Calculated properties

reaction Ru(chd)(CO)3* → Ru(CO)3* + chd* on Al-terminated RuAl(100) precovered with 6.2 CH3 per nm², 1.61 nm² cell, chd: 1,3-cyclohexadiene by RPBE//rev-vdW-DF2 (remark: DFT didn't follow the whole path) → energy of the transition state relative to the gas-phase reactant 2.82 eV
Sc solute atom in the [001]-tilt Σ5 (210) symmetric grain boundary of bcc Mo, one solute atom per 0.89 nm² by r2SCAN meta-GGA (remark: not checked against measurements) → free-surface segregation energy from a substitutional site in bulk Mo (negative if bound) (solute at its most stable site on either fracture surface) -1.70 eV
clean GaAs(110), Ta atom (bonded to 5 N, and to As of the surface) of intact adsorbed Ta(NMe2)5, coverage 0.74 per nm² by PBEsol ΔSCF on r2SCAN+rVV10 geometries (remark: not checked against measurements; less sure for a transition metal in a compound) → core-level Ta 4f7/2 binding-energy shift (relative to Ta bonded to 5 N in gaseous Ta(NMe2)5) 0.25 eV
amorphous In-Zn oxide (In:Zn = 2:1), Zn atom (bonded to 4 O; 3.83 Å from the defect) at an O vacancy with one H 2.7 Å away (charge -1; as H on metal; the missing O was bonded to 3 In and 1 Zn; the metals nearest to the vacant site are In at 1.5 Å, In at 2.1 Å, Zn at 2.2 Å, In at 2.4 Å and In at 3.7 Å) by r2SCAN meta-GGA (remark: not checked against measurements; a learned potential made the glass; it may ionize in a larger cell; metals trap two of the electrons, and in HSE06 such forms are almost never as stable as charge +1; without the cell's charged background, about 0.2 eV higher per unit of positive charge; with the core hole its sign may differ) → initial-state Zn 1s binding-energy shift (relative to its element's mean in the defect-free film) 0.16 eV, initial-state Zn 1s binding-energy shift (relative to the same atom without the defect) 0.00 eV
third saddle point along the neutral hydrolysis path of the Si-Ge bond of Si(GeH<sub>3</sub>)(OH)F-GeH<sub>3</sub> (cluster model for SiGe) in water, 3 further explicit waters, in pure water, associative path; at this point: 2 H transfers by B3LYP-D4/C-PCM → Si-Ge distance (bond to the leaving group) 4.177 Å, magnitude of the imaginary frequency 1024 cm-1
alpha-Al<sub>2</sub>O<sub>3</sub> (R-3c, #167), C<sub>O</sub>-Ga<sub>Al</sub> complex, charge 0, spin 1, about C1 symmetry, nucleus: O with 4 Al at 1.86 to 2.06 Å, 2.6 Å from the atom with the most spin by DD-PBE0 on HSE06 geometries → isotropic ¹⁷O hyperfine coupling a -16.6 MHz, axial ¹⁷O hyperfine coupling b (A∥ = a + 2b) -5.17 MHz, quadrupole coupling eQVzz/h of ¹⁷O 2.51 MHz, net spin on the atom (in its Voronoi cell) 0.060 electrons
indium gallium oxide (amorphous, 1 In per 1 Ga), O atom (bonded to 1 In and 2 Ga; 2.93 Å from the defect) at interstitial H (charge -1; as a hydroxyl; nearest metals Ga at 2.4 Å, Ga at 2.6 Å, Ga at 2.6 Å, In at 2.7 Å and In at 3.4 Å) by HSE06 on r2SCAN geometries (remark: such values missed their lab check; a learned potential made the glass; metals trap two of the electrons, and in HSE06 such forms are almost never as stable as charge +1) → quadrupole coupling C_Q of ¹⁷O 4.46 MHz
a-In<sub>2</sub>O<sub>3</sub>, O atom (bonded to 4 In; 3.59 Å from the defect) at an O vacancy holding one H (charge +1; as H on metal; the missing O was bonded to 4 In; nearest metals In at 2.0 Å, In at 2.1 Å, In at 2.2 Å, In at 2.9 Å and In at 3.5 Å) by HSE06 on r2SCAN geometries (remark: such values missed their lab check; a learned potential made the glass) → quadrupole coupling C_Q of ¹⁷O 4.85 MHz
Nb<sub>2</sub>O<sub>5</sub> (amorphous), reaction Nb-O + CH3OH → Nb-OCH3 + H-O of one molecule with one Nb-O bond, at one 2.05 Å bond picked for a low transition state, with the attacked Nb bonded to 6 O, and the leaving O to 2 Nb at an angle of 135° to the bond, at the transition state by r2SCAN+rVV10 (remark: a learned potential made the glass; the attacked bond doesn't fully break) → imaginary wavenumber with the rest of the glass held still 464 cm-1, distance from the attacked Nb to the leaving O 2.32 Å, distance from the attacked Nb to the molecule's O 2.08 Å, distance from the molecule's O to the transferred H 1.36 Å, distance from the leaving O to the transferred H 1.09 Å
Pca2₁ HfO<sub>2</sub> with 6.25% Ce on the cation sites, (001) film at +1% biaxial strain, one quasi-random Hf30Ce2O64 cell, uniform polarization reversal with oxygen crossing the cation planes, through Pbcm by r2SCAN meta-GGA (remark: the same calculation in r2SCAN+rVV10 missed its lab check; real films switch at far lower fields) → intrinsic coercive field from the path's steepest slope (forward) 17.6 MV/cm, intrinsic coercive field from the path's steepest slope (backward) 17.6 MV/cm
bcc W bicrystal with interstitial P at its Σ3 (111)[1-10] symmetric tilt boundary, one P atom per 0.17 nm² of boundary, pulled along its normal at 0 K with the lateral lattice held, 30-site bicrystal 4.5 Å across at its narrowest with boundaries 14 Å apart, strain counted from the clean bicrystal's length by r2SCAN meta-GGA (remark: less sure, as a step didn't converge; a rearranged structure's, as it gave way in part first, so it may depend much on the loading steps) → distance between the W-W neighbours that the load stretches most (at the highest stress) 6.01 Å, radius of the largest void, to the nearest nucleus (at the highest stress) 2.6 Å, largest lateral slip between neighbouring atoms (at the highest stress) 2.3 Å
an O vacancy near the interface of amorphous SiO2 on monolayer MoS2, 4.0 Å into the amorphous SiO2 from interface 2, at a site bonded to 2 Si by r2SCAN+rVV10 (remark: one site in one model; one charge is only metastable; the same calculation in HSE06 missed its lab check) → transition level above valence band of monolayer MoS2 (+2/+1) -0.49 eV, transition level above valence band of monolayer MoS2 (+2/0) -0.61 eV, transition level above valence band of monolayer MoS2 (+1/0) -0.74 eV